Calculated properties

ordered Rb0.5Na3.5MnO3 in C2/m, #12
functional: PBE+U
magnetic moment per atom: 0.00 μB/atom

MnCoNiPb in F-43m, #216
functional: SevenNet-l3i5 (machine-learned potential)
isotropic shear modulus μ (Hill approximation): 32.11 GPa
modulus of elasticity (Hill average): 88.80 GPa
elastic modulus C11: 138.7 GPa
elastic modulus C12: 120.1 GPa
elastic modulus C44: 68.71 GPa
Poisson's ratio (Hill): 0.383

SiO2 in C2221, #20
functional: GGA-PBE
bulk modulus B: 20 GPa
experiment: SiO2 (amorphous): bulk modulus 36 GPa

PtGeSb2TeSe4 in Cm, #8
functional: GGA-PBE
electronic density of states near the Fermi level (within about 0.2 eV): 0.446 states/eV per atom